Calculated properties

a free-standing (010) film of 2 cation layers cut from brookite (Pbca) TiO2, indexed on a 9.2 × 5.4 × 5.1 Å cell, bare by HSE06 on r2SCAN+rVV10 geometries (remark: not checked against measurements; the film left that phase as it relaxed, and what it became depends on the search; these methods wrongly put other TiO2 phases below rutile) → energy relative to bulk rutile (P42/mnm) 535.6 meV per cation